First-principles data

With r2SCAN+U, we obtain for orthorhombic LaTiO3 a 5d orbital population per La atom (occupied states) of 1.2, a centre of gravity of the occupied La 5d states with respect to the top of the valence band of -5.36 eV, a 4f orbital population per La atom (occupied states) of 0.2, a centre of gravity of the occupied La 4f states with respect to the top of the valence band of -4.20 eV, a 3d orbital population per Ti atom (occupied states) of 2.1 and a centre of gravity of the occupied Ti 3d states with respect to the top of the valence band of -3.61 eV.
With r²SCAN, we obtain for Ga2(HPO3)3 in P6_3/m, no. 176 a 4s orbital population per Ga atom (occupied states) of 0.5, a centre of gravity of the occupied Ga 4s states with respect to the top of the valence band of -6.93 eV, a 4p orbital population per Ga atom (occupied states) of 0.8, a centre of gravity of the occupied Ga 4p states with respect to the top of the valence band of -4.68 eV, a 1s orbital population per H atom (occupied states) of 1.0 and a centre of gravity of the occupied H 1s states with respect to the top of the valence band of -3.45 eV.
With r²SCAN, we obtain for TiIr4Zn2Ge in P4/mmm, no. 123 a 4s orbital population per Ge atom (occupied states) of 1.4, a germanium 4s band centre (filled states only, Fermi level at zero) of -10.88 eV, a 4p orbital population per Ge atom (occupied states) of 3.0 and a germanium 4p band centre (filled states only, Fermi level at zero) of -5.87 eV.
Calculations on Rb2KWF6 in Fm-3m, no. 225 with r2SCAN+U yield a 4p orbital population per Rb atom (occupied states) of 6.0, a centre of gravity of the occupied Rb 4p states with respect to the top of the valence band of -11.21 eV, a 3p orbital population per K atom (occupied states) of 6.0, a centre of gravity of the occupied K 3p states with respect to the top of the valence band of -12.71 eV, a 5d orbital population per W atom (occupied states) of 3.8 and a centre of gravity of the occupied W 5d states with respect to the top of the valence band of -2.53 eV.
With r2SCAN+rVV10, we obtain for BaAs2Te4 in Fdd2, no. 43 a 5p orbital population per Ba atom (occupied states) of 6.0, a centre of gravity of the occupied Ba 5p states with respect to the top of the valence band of -13.41 eV, a 4s orbital population per As atom (occupied states) of 1.8, a centre of gravity of the occupied As 4s states with respect to the top of the valence band of -11.03 eV, a 4p orbital population per As atom (occupied states) of 3.2 and a centre of gravity of the occupied As 4p states with respect to the top of the valence band of -3.73 eV.
With r²SCAN, we obtain for LuOsH5 in Cmcm, no. 63 a 1s orbital population per H atom (occupied states) of 1.1 and a centre of gravity of the occupied H 1s states with respect to the top of the valence band of -5.00 eV.
With r²SCAN, we obtain for CaPtAuIn2 in P4/nmm, no. 129 a 5p orbital population per In atom (occupied states) of 2.4 and an indium 5p band centre (filled states only, Fermi level at zero) of -3.11 eV.
With r2SCAN+rVV10, we obtain for KBiHgS3 in P2_1/m, no. 11 a 3p orbital population per K atom (occupied states) of 6.0, a centre of gravity of the occupied K 3p states with respect to the top of the valence band of -13.02 eV, a 6s orbital population per Bi atom (occupied states) of 1.9, a centre of gravity of the occupied Bi 6s states with respect to the top of the valence band of -9.81 eV, a 6p orbital population per Bi atom (occupied states) of 2.2 and a 5d orbital population per Hg atom (occupied states) of 9.9.
With r2SCAN+rVV10, we obtain for Tl3U2VSe6 in C2/m, no. 12 a 6s orbital population per Tl atom (occupied states) of 1.9, a centre of gravity of the occupied Tl 6s states with respect to the top of the valence band of -5.57 eV, a 6p orbital population per Tl atom (occupied states) of 0.9, a 6d orbital population per U atom (occupied states) of 2.2, a 5f orbital population per U atom (occupied states) of 3.0 and a centre of gravity of the occupied U 5f states with respect to the top of the valence band of -0.74 eV.
Calculations on Rb2K2CdSb2 in R-3m with r2SCAN+rVV10 yield a 5s orbital population per Sb atom (occupied states) of 1.8, a centre of gravity of the occupied Sb 5s states with respect to the top of the valence band of -7.76 eV, a 5p orbital population per Sb atom (occupied states) of 4.6 and a centre of gravity of the occupied Sb 5p states with respect to the top of the valence band of -0.71 eV.
With r2SCAN+rVV10, we obtain for C10H12F6O6 in P2_1/c, no. 14 a 2p orbital population per C atom (occupied states) of 2.3, a centre of gravity of the occupied C 2p states with respect to the top of the valence band of -4.64 eV, a 1s orbital population per H atom (occupied states) of 0.7, a centre of gravity of the occupied H 1s states with respect to the top of the valence band of -4.10 eV, a 2p orbital population per O atom (occupied states) of 4.6 and a centre of gravity of the occupied O 2p states with respect to the top of the valence band of -2.96 eV.
With r²SCAN, we obtain for Pd3Cu2Au3 in Immm a 4d orbital population per Pd atom (occupied states) of 9.5, a palladium 4d band centre (filled states only, Fermi level at zero) of -2.22 eV, a 3d orbital population per Cu atom (occupied states) of 9.8, a copper 3d band centre (filled states only, Fermi level at zero) of -2.15 eV, a 5d orbital population per Au atom (occupied states) of 9.7 and a gold 5d band centre (filled states only, Fermi level at zero) of -4.19 eV.
With r²SCAN, we obtain for TcP4 in Pbca, no. 61 a 4d orbital population per Tc atom (occupied states) of 6.3, a centre of gravity of the occupied Tc 4d states with respect to the top of the valence band of -2.36 eV, a 3p orbital population per P atom (occupied states) of 3.4 and a centre of gravity of the occupied P 3p states with respect to the top of the valence band of -4.80 eV.
Calculations on Mg8PtGa2 in C2/m, no. 12 with r²SCAN yield a 5d orbital population per Pt atom (occupied states) of 9.5, a platinum 5d band centre (filled states only, Fermi level at zero) of -3.56 eV, a 4s orbital population per Ga atom (occupied states) of 1.7, a gallium 4s band centre (filled states only, Fermi level at zero) of -6.43 eV, a 4p orbital population per Ga atom (occupied states) of 3.9 and a gallium 4p band centre (filled states only, Fermi level at zero) of -2.43 eV.
Calculations on Sr2CaGa in I-4, no. 82 with r²SCAN yield a 4s orbital population per Ga atom (occupied states) of 1.7, a gallium 4s band centre (filled states only, Fermi level at zero) of -5.66 eV, a 4p orbital population per Ga atom (occupied states) of 3.6 and a gallium 4p band centre (filled states only, Fermi level at zero) of -1.01 eV.
Calculations on Ta2NiB3 in Fmmm, no. 69 with r²SCAN yield a 5d orbital population per Ta atom (occupied states) of 3.9, a tantalum 5d band centre (filled states only, Fermi level at zero) of -3.48 eV, a 3d orbital population per Ni atom (occupied states) of 8.7, a nickel 3d band centre (filled states only, Fermi level at zero) of -3.07 eV, a 2p orbital population per B atom (occupied states) of 2.6 and a boron 2p band centre (filled states only, Fermi level at zero) of -4.76 eV.